According to HSE06, Au on Ta's site in ferroelectric LiTaO3 (R3c) has a distance from the Au atom to its nearest neighbour, O (charge +1) of 1.94 Å, a displacement of the Au atom from the lattice site (charge +1) of 0.14 Å, a distance from the Au atom to its nearest neighbour, O (charge 0) of 1.97 Å, a displacement of the Au atom from the lattice site (charge 0) of 0.11 Å, a distance from the Au atom to its nearest neighbour, O (charge -1) of 1.97 Å and a displacement of the Au atom from the lattice site (charge -1) of 0.09 Å.